According to PBEsol, YHf<sub>2</sub>B<sub>6</sub> (P6/mmm, hexagonal) has an energy of formation of -0.9 eV/atom.
According to PBEsol, La<sub>5</sub>Si (Cmmm, orthorhombic) has an energy of formation of -0.2 eV/atom.
At the PBEsol+D3 level, copper aluminum sulfide (CuAlS<sub>2</sub>) (P-4m2, tetragonal) shows an energy of formation of -0.9 eV/atom.
At the PBEsol level, Nb<sub>7</sub>Ge (Pm-3, cubic) shows an energy of formation of -0.2 eV/atom.
At the PBEsol level, In2AlGaS4 (I-42m) shows an energy of formation of -0.7 eV/atom.
According to MS1, Ba<sub>2</sub>Se<sub>3</sub> (Cmc2<sub>1</sub>, orthorhombic) has an energy of formation of -1.7 eV/atom.
According to PBEsol, Ba<sub>4</sub>SbTe<sub>2</sub>I (I4/mmm, tetragonal) has an energy of formation of -1.6 eV/atom.
At the MACE-MPA-0 (machine-learned potential) level, YNbSe<sub>4</sub> (C2/c, monoclinic) shows an energy of formation of -1.1 eV/atom.
At the MS-B86bl level, MgCaO<sub>2</sub> (Pmmn, orthorhombic) (remark: doubtful: it includes the strain energy of another functional's geometry) shows an energy of formation of -2.6 eV/atom.
At the MS1 level, Sc2C3N6 (C2/m) shows an energy of formation of -0.7 eV/atom.
At the PBEsol level, Mg<sub>2</sub>BeP<sub>2</sub> (P3m1, trigonal) shows an energy of formation of -0.5 eV/atom.
At the LDA level, YMoO<sub>4</sub> (C2/c, monoclinic) (remark: doubtful: it includes the strain energy of another functional's geometry) shows an energy of formation of -3.1 eV/atom.
According to RPA@r2SCAN, VGeW (I4mm, tetragonal) has an energy of formation of 0.0 eV/atom.
According to r2SCAN, TiNb3Co4Ni2Al2 (Cm) has an energy of formation of -0.2 eV/atom.
At the PBEsol level, Sc<sub>3</sub>GaAlN<sub>5</sub> (I4mm, tetragonal) shows an energy of formation of -1.4 eV/atom.
According to r2SCAN+rVV10+SOC, BaGa<sub>3</sub>Al (I4mm, tetragonal) has an energy of formation of -0.5 eV/atom.
According to r2SCAN, ScCoNiB2 (I-4m2) has an energy of formation of -0.6 eV/atom.
At the rVV10 level, Pt3S5O (R3) shows an energy of formation of -0.5 eV/atom.
At the vdW-DF-cx level, Zr3ScFe2Pd2 (I4mm) (remark: doubtful: it includes the strain energy of another functional's geometry) shows an energy of formation of -0.5 eV/atom.
At the mBEEF level, La3As2S (P-3m1) shows an energy of formation of -2.0 eV/atom.
At the r2SCAN level, BaGaAlTe<sub>4</sub> (P4/nbm, tetragonal) shows an energy of formation of -1.0 eV/atom.
At the WC level, Cd4HgS4Se (R3m) shows an energy of formation of -0.6 eV/atom.
At the LDA level, Ti3SSe3Te2 (P3m1) shows an energy of formation of -1.1 eV/atom.
At the HSE06 level, Sc<sub>3</sub>CdGa<sub>2</sub> (P4/mmm, tetragonal) shows an energy of formation of -0.5 eV/atom.
According to optB88-vdW, Zr<sub>2</sub>CdN (Cmcm, orthorhombic) has an energy of formation of -1.1 eV/atom.
At the PBEsol level, Rb<sub>2</sub>YGaBr<sub>6</sub> (R-3, rhombohedral) shows an energy of formation of -1.7 eV/atom.
At the r2SCAN level, La<sub>2</sub>Y<sub>4</sub>SnSiC<sub>2</sub> (I4/mmm, tetragonal) shows an energy of formation of -0.6 eV/atom.
According to MACE-MPA-0 (machine-learned potential), Li<sub>2</sub>CuAsS<sub>4</sub> (I-42m, tetragonal) has an energy of formation of -0.6 eV/atom.
At the LDA level, Al<sub>3</sub>P<sub>2</sub>As (I-4m2, tetragonal) shows an energy of formation of -0.6 eV/atom.
At the r2SCAN level, Y<sub>6</sub>InSnC<sub>2</sub> (Fm-3m, cubic) shows an energy of formation of -0.8 eV/atom.
According to r2SCAN+rVV10, ZrTi<sub>2</sub>Co<sub>6</sub>Sn<sub>3</sub> (Immm, orthorhombic) (remark: doubtful: it includes the strain energy of another functional's geometry) has an energy of formation of -0.4 eV/atom.
At the SevenNet-l3i5 (machine-learned potential) level, AsScSeTe<sub>2</sub> (R-3m, rhombohedral) (remark: doubtful: it includes the strain energy of another functional's geometry) shows an energy of formation of -0.7 eV/atom.